DFT results

With r2SCAN+U, we obtain for the cesium lithium manganese oxide Cs2LiMnO4 [Cmc21, orthorhombic] an average phonon frequency of the Cs atoms of 66 1/cm, an average phonon frequency of the Li atoms of 418 1/cm, an average phonon frequency of the Mn atoms of 359 1/cm and an average phonon frequency of the O atoms of 384 1/cm. Calculations on the lithium vanadium bromide Li2VBr4 [Cmmm, orthorhombic] with r2SCAN+U yield an average phonon frequency of the Li atoms of 207 1/cm, an average phonon frequency of the V atoms of 191 1/cm and an average phonon frequency of the Br atoms of 105 1/cm. With r2SCAN+U, we obtain for MnGe2O6 [P42/mnm, tetragonal] an average phonon frequency of the Mn atoms of 357 1/cm, an average phonon frequency of the Ge atoms of 279 1/cm and an average phonon frequency of the O atoms of 523 1/cm. With r²SCAN, we obtain for ZrTiN [Pmmn] an average phonon frequency of the Zr atoms of 159 1/cm, an average phonon frequency of the Ti atoms of 272 1/cm and an average phonon frequency of the N atoms of 512 1/cm. With r²SCAN, we obtain for BeZnSi2As4 [I-4] an average phonon frequency of the Be atoms of 459 1/cm, an average phonon frequency of the Zn atoms of 163 1/cm, an average phonon frequency of the Si atoms of 346 1/cm and an average phonon frequency of the As atoms of 185 1/cm. Calculations on the barium palladium sulfide BaPdS2 [Cmcm, orthorhombic] with r2SCAN+rVV10 yield an average phonon frequency of the Ba atoms of 78 1/cm, an average phonon frequency of the Pd atoms of 147 1/cm and an average phonon frequency of the S atoms of 231 1/cm. With r²SCAN, we obtain for K2MoO3S [C2/m, monoclinic] an average phonon frequency of the K atoms of 115 1/cm, an average phonon frequency of the Mo atoms of 271 1/cm, an average phonon frequency of the O atoms of 404 1/cm and an average phonon frequency of the S atoms of 221 1/cm. Calculations on the magnesium hafnium sulfide Mg6HfS8 [Fm-3m, cubic] with r²SCAN yield an average phonon frequency of the Mg atoms of 216 1/cm, an average phonon frequency of the Hf atoms of 107 1/cm and an average phonon frequency of the S atoms of 239 1/cm. With r²SCAN, we obtain for the barium calcium iridium oxide Ba7CaIr2O12 [R32, rhombohedral] an average phonon frequency of the Ba atoms of 105 1/cm, an average phonon frequency of the Ca atoms of 232 1/cm, an average phonon frequency of the Ir atoms of 174 1/cm and an average phonon frequency of the O atoms of 346 1/cm. Calculations on scheelite-type NaTcO4 [I41/a] with r²SCAN yield an average phonon frequency of the Na atoms of 137 1/cm, an average phonon frequency of the Tc atoms of 291 1/cm and an average phonon frequency of the O atoms of 442 1/cm. Calculations on Sr6YSc(BO3)6 [R-3, rhombohedral] with r²SCAN yield an average phonon frequency of the Sr atoms of 134 1/cm, an average phonon frequency of the Y atoms of 184 1/cm, an average phonon frequency of the Sc atoms of 305 1/cm, an average phonon frequency of the B atoms of 901 1/cm and an average phonon frequency of the O atoms of 463 1/cm. Calculations on the strontium calcium gold antimonide SrCaAuSb [F-43m, cubic] with r2SCAN+rVV10 yield an average phonon frequency of the Sr atoms of 111 1/cm, an average phonon frequency of the Ca atoms of 139 1/cm, an average phonon frequency of the Au atoms of 35 1/cm and an average phonon frequency of the Sb atoms of 95 1/cm. With r²SCAN, we obtain for the calcium yttrium oxide CaY2O4 [Fd-3m, cubic] an average phonon frequency of the Ca atoms of 220 1/cm, an average phonon frequency of the Y atoms of 197 1/cm and an average phonon frequency of the O atoms of 386 1/cm. Calculations on HoRe2 [P63/mmc] with r²SCAN yield an average phonon frequency of the Ho atoms of 124 1/cm and an average phonon frequency of the Re atoms of 129 1/cm. Calculations on the barium chromium niobium oxide Ba2CrNbO6 [P63/mmc, hexagonal] with r2SCAN+U yield an average phonon frequency of the Ba atoms of 109 1/cm, an average phonon frequency of the Cr atoms of 313 1/cm, an average phonon frequency of the Nb atoms of 254 1/cm and an average phonon frequency of the O atoms of 405 1/cm. With r²SCAN, we obtain for the hafnium manganese silicide HfMnSi [Pnma, orthorhombic] a DOS-weighted average phonon frequency ω_av of 226 1/cm, a Debye temperature from the mean phonon frequency of 434 K, a largest phonon DOS gap of 60 1/cm, a zero-point energy (ZPE) of 42.1 meV/atom and a heat capacity per unit mass at constant volume and 298 K of 0.255 J/g·K. Calculations on Mn2Pt2O7 [Fd-3m] with r2SCAN+U yield an average phonon frequency of the Mn atoms of 187 1/cm, an average phonon frequency of the Pt atoms of 210 1/cm and an average phonon frequency of the O atoms of 471 1/cm. Calculations on the lutetium iridium oxide Lu6IrO12 [R-3, rhombohedral] with r²SCAN yield an average phonon frequency of the Lu atoms of 135 1/cm, an average phonon frequency of the Ir atoms of 202 1/cm and an average phonon frequency of the O atoms of 433 1/cm. Calculations on the zinc indium aluminum selenide ZnInAlSe4 [I-4, tetragonal] with r2SCAN+rVV10 yield an average phonon frequency of the Zn atoms of 144 1/cm, an average phonon frequency of the In atoms of 127 1/cm, an average phonon frequency of the Al atoms of 315 1/cm and an average phonon frequency of the Se atoms of 150 1/cm. With r2SCAN+rVV10, we obtain for Zn2SnSe4 [I-42m] an average phonon frequency of the Zn atoms of 145 1/cm, an average phonon frequency of the Sn atoms of 145 1/cm and an average phonon frequency of the Se atoms of 150 1/cm. Calculations on Cu2CdSnTe3Se [Cm] with r2SCAN+rVV10 yield a DOS-weighted average phonon frequency ω_av of 120 1/cm, a Debye temperature from the mean phonon frequency of 230 K, a largest phonon DOS gap of 14 1/cm, a zero-point energy (ZPE) of 22.3 meV/atom and a heat capacity per unit mass at constant volume and 298 K of 0.235 J/g·K. Calculations on the manganese tantalum sulfide MnTa2S6 [C2/m, monoclinic] with r2SCAN+rVV10 yield an average phonon frequency of the Mn atoms of 206 1/cm, an average phonon frequency of the Ta atoms of 140 1/cm and an average phonon frequency of the S atoms of 284 1/cm. With r2SCAN+rVV10, we obtain for C2H3N3S [P21/c] an average phonon frequency of the C atoms of 833 1/cm, an average phonon frequency of the H atoms of 1662 1/cm, an average phonon frequency of the N atoms of 671 1/cm and an average phonon frequency of the S atoms of 299 1/cm. Calculations on the potassium zinc chromium fluoride KZnCrF6 [P-31c, trigonal] with r2SCAN+U yield an average phonon frequency of the K atoms of 128 1/cm, an average phonon frequency of the Zn atoms of 186 1/cm, an average phonon frequency of the Cr atoms of 338 1/cm and an average phonon frequency of the F atoms of 301 1/cm.